First-principles data

Q: What does r²SCAN molecular dynamics give for the recoil ejection of WH from the surface of initially clean W(110) surface with H at a coverage of 14.2 × 10¹⁴ cm⁻² (kick along the outward normal to the group WH as a whole with ligands that it shared with its neighbours, which has 10 W-W, 2 W-H and 2 H-W bonds to the surface and whose W lies 1.10 Å below the highest atom, 0.85 nm² cell at 0 K, one trajectory after a recoil of 11.74 eV, the departing fragment being the kicked atoms with any ligands that hung on them, less any that have broken away)?
A: The rise of the departing fragment (at 164.26 fs) is 3.51 Å, the rise of the departing fragment (at 211.7 fs) is 4.01 Å and the rise of the departing fragment (at 263.62 fs) is 4.51 Å.

Q: What does r²SCAN molecular dynamics give for the recoil ejection of Zr from the surface of monoclinic ZrO2(-111), starting from the bare surface, with 2 F put in place of O at 3.0 per nm² (kick along the outward normal to the Zr atom, which has 4 Zr-O and 3 Zr-F bonds to the surface and lies 1.76 Å below the highest atom, 1.33 nm² cell at 0 K, one trajectory after a recoil of 20.15 eV, the departing fragment being the kicked atoms with any ligands that hung on them, less any that have broken away)?
A: The rise of the departing fragment (at 8.31 fs) is 0.53 Å, the rise of the departing fragment (at 17.41 fs) is 1.07 Å, the rise of the departing fragment (at 25.9 fs) is 1.51 Å, the rise of the departing fragment (at 37.77 fs) is 2.04 Å, the rise of the departing fragment (at 54.16 fs) is 2.56 Å and the rise of the departing fragment (at 77.91 fs) is 3.03 Å.

Task: estimate the r²SCAN molecular dynamics result for the recoil ejection of AlF from the surface of initially clean Al(111) surface with F at a coverage of 14.5 × 10¹⁴ cm⁻² (kick along the outward normal to the group AlF as a whole, which has 1 Al-Al and 4 Al-F bonds to the surface and whose Al lies 1.46 Å below the highest atom, 0.83 nm² cell at 0 K, one trajectory after a recoil of 8.315 eV, the departing fragment being the kicked atoms with any ligands that hung on them, less any that have broken away).
Answer: rise of the departing fragment (at 134.68 fs) 3.53 Å, rise of the departing fragment (at 170.64 fs) 4.02 Å and rise of the departing fragment (at 222.94 fs) 4.51 Å